[r²SCAN] tantalum dioxide (010) surface (Pbca), terminated by O over Ta: surface energy per unit area = 1.82 J/m^2
[r²SCAN] m-hafnium oxide (10-1) surface, terminated by O over Hf: surface energy per unit area = 1.62 J/m^2